Computed values

compound  theory  remark  thermodynamic threshold energy at 0 K [eV]
reaction W(C2H4)(CO)4(g) + e⁻ → W(C2H4)(CO)3⁺(g) + CO(g) + 2e⁻  B2GP-PLYP-D3(BJ)//ωB97X-D3(BJ)  not checked against measurements  9.76